First-principles data

Within LDA, a neutral In-on-Al antisite (site 2 of 2) in InGaAlAs3 [Cm] (36-atom cell, from the pure elements) is found to have a formation energy of 0.6 eV. A neutral Y_i center in rocksalt yttrium arsenide [Fm-3m] (Y-rich case, periodic cell with 32 atoms) was studied in PBEsol, where its formation energy equals 3.8 eV. Within PBE, a neutral V_In center (next to 4 P) in In3Ga3P5As [P3m1] (36-atom supercell, referenced to the pure elements) (remark: doubtful) is found to have a formation energy of 3.5 eV. A neutral Sn interstitial in Sc2Au2SnGe [P-4m2] (24-atom cell, from the pure elements) was studied in rev-vdW-DF2 (remark: doubtful: it includes the strain energy of another functional's geometry), where its formation energy equals 2.6 eV. Within optB88-vdW, a neutral Hf vacancy in HfZrCN [R3m] (28-atom cell, from the pure elements) (remark: doubtful: it includes the strain energy of another functional's geometry) is found to have a formation energy of 5.4 eV. Within PBEsol, a neutral V_Si center (site 4 of 8) in GeSi4 [Cm] (Ge-rich case, periodic cell with 30 atoms) (remark: doubtful) is found to have a formation energy of 2.7 eV. Within SevenNet-0 (machine-learned potential), a neutral V_B center (site 2 of 5) in GaB5N5P [P3m1] (48-atom supercell, referenced to the pure elements) is found to have a formation energy of 4.1 eV. Within PBE, a neutral Al vacancy (site 2 of 3) in InGa2Al3N6 [P3m1] (36-atom cell, from the pure elements) is found to have a formation energy of 8.3 eV. A neutral O vacancy (next to 1 Al and 1 Sb) in Ba2AlSbO6 [P4/mmm] (30-atom cell, from the pure elements) was studied in r2SCAN, where its formation energy equals 3.1 eV. Within LDA, a neutral V_Se center (site 2 of 3) in WMoSSe3 [P3m1] (24-atom supercell, referenced to the pure elements) (remark: doubtful: it includes the strain energy of another functional's geometry) is found to have a formation energy of 3.3 eV. Within PBE+D3(BJ), a neutral Br-on-Se antisite in SbSeBr [Pnma] (24-atom cell, from the pure elements) is found to have a formation energy of 0.4 eV. A neutral Ga-on-Ag antisite in α-AgGaO2 [R-3m] (28-atom cell, from the pure elements) was studied in MACE-MPA-0 (machine-learned potential), where its formation energy equals -0.4 eV. Within vdW-DF-cx, a neutral H_i center in Nb2S3Te [Pmn21] (24-atom supercell, referenced to the pure elements) (remark: doubtful: it includes the strain energy of another functional's geometry) is found to have a formation energy of -0.6 eV. A neutral V_S center (site 2 of 2) in SnSSe [P3m1] (24-atom supercell, referenced to the pure elements) was studied in SevenNet-l3i5+D3(BJ) (machine-learned potential), where its formation energy equals 1.7 eV. A neutral H_i center in theta-tantalum nitride (N-rich case, periodic cell with 36 atoms) was studied in PET-MAD-S 1.6 (machine-learned potential), where its formation energy equals 1.1 eV. Within PET-OMat-S (machine-learned potential), a neutral Te vacancy (site 2 of 6) in a sheet of ScBiSb2Te6 (20-atom cell, from the pure elements) is found to have a formation energy of 1.5 eV. A neutral V_O center in rocksalt magnesium oxide (Mg-rich case, periodic cell with 32 atoms) was studied in r2SCAN+D4, where its formation energy equals 1.5 eV. A neutral Ti vacancy in B2 TiRu [Pm-3m] (32-atom cell, Ru-rich) was studied in LDA (remark: doubtful: it includes the strain energy of another functional's geometry), where its formation energy equals 3.0 eV. Within PBE, a neutral V_W center (site 2 of 2) in W3Ag [P2/m] (Ag-rich case, periodic cell with 24 atoms) is found to have a formation energy of 2.6 eV. Within r2SCAN, a neutral In-on-Ag antisite in chalcopyrite AgInSe2 [I-42d] (32-atom cell, from the pure elements) is found to have a formation energy of 0.9 eV. A neutral Li_i center in Ge2SiN4 [I-42d] (28-atom supercell, referenced to the pure elements) was studied in PET-OMat-S+D3(BJ) (machine-learned potential), where its formation energy equals 1.1 eV. A neutral S vacancy (site 1 of 4) in Sb4S4BrI3 [Pm] (24-atom cell, from the pure elements) was studied in PBE+D3(BJ), where its formation energy equals 1.6 eV. Within rVV10, a neutral Cl vacancy in CoCl2 [C2/m] (36-atom cell, Co-rich) is found to have a formation energy of 1.2 eV. A neutral V_O center (site 2 of 2) in delta-HAlO2 [Pmn21] (32-atom supercell, referenced to the pure elements) was studied in PBEsol, where its formation energy equals 4.9 eV.